Simulation summary

With r2SCAN+rVV10, we obtain for bis(ethylcyclopentadienyl)ruthenium adsorbed on a full inhibitor layer of 1,3-diisopropylimidazol-2-ylidene (bound by IiPr → IiPr*; 1.3 per nm²), less one molecule per cell, on bare Cu(111) (1.48 nm² cell) a shortest distance from the molecule's H to the surface's Cu of 2.60 Å, a height of the precursor's Ru above the undisturbed layer's top heavy atom of 0.0 Å and a net Bader charge of the adsorbed molecule of -0.11 e.